Y2AlSi2 (011) surface in Immm, outermost layer YSi, subsurface Al by r2SCAN meta-GGA -> outer atoms move out from slab middle (Si) 0.02 Å, outer atoms move out from slab middle (Y) 0.01 Å
GdHIF in R-3m by HSE06 hybrid DFT -> calculated layer band gap 4.46 eV
Rb2LiVCl6 (31-1) surface in C2/m, outermost layer 2 Cl, subsurface Rb2LiVCl2, from the bulk band edges by HSE06 hybrid DFT -> ionization potential 7.55 eV
IGZO in P2/m, N–Sn defect pair (N_O–Sn_In), ordered arrangement of the alloy atoms by HSE06 hybrid DFT (remark: N_O–Sn_In(+5) may not be converged; N_O(+4) may not be converged) -> binding energy (positive if they attract) (N_O(+4) + Sn_In(+1) → N_O–Sn_In(+5)) -1.28 eV
MgCuAs in P4/nmm, Dy on Cu's site, in the growth that favours it most by r²SCAN with HSE06 band edges (remark: further charges may be stable) -> formation energy with Fermi level in mid gap 4.14 eV
hafnium silicate in I4_1/amd, vacancy–H defect pair (v_O–H_i) by r2SCAN meta-GGA (remark: the atom fills the vacancy) -> transition level above valence band (+3/+1) 1.28 eV, transition level above valence band (+1/-1) 4.72 eV
TaNbCTe2 in P3m1 by r²SCAN+rVV10 -> layer thickness between outermost nuclei 6.24 Å, layer strain when freed 0.0 %, layer spacing in the crystal 9.78 Å, shortest contact between layers 4.05 Å
PbSnTe2 (10-11) surface in R-3m, outermost layer a half-occupied layer of Sn, subsurface Te, from the bulk band edges by r²SCAN+rVV10 -> ionization potential 4.39 eV
nickeline (nickel arsenide) in P6_3/mmc by r2SCAN meta-GGA -> nearest neighbours (Ni–As) 2.43 Å
MgCd4S5 in I-4, S on Cd's site by HSE06 hybrid DFT -> transition level above valence band (-1/-2) 2.16 eV, transition level below conduction band (-1/-2) 0.42 eV
Y3RuPd2 (100) surface in P4/mmm, outermost layer a half-occupied layer of Y, subsurface RuPd2 by r2SCAN meta-GGA -> outer atoms move out from slab middle (Y) -0.25 Å
C, B migration by the vacancy mechanism, diamond-cubic, on C's site, paired with a vacancy of C, charge -2, unpaired electrons: 1 by HSE06 hybrid DFT (remark: In earlier runs, with the minimum in another orientation, r2SCAN's value in the smaller cell differed from the larger cell's by 0.24 eV; this method missed its lab check) -> migration barrier (in all three dimensions) 3.74 eV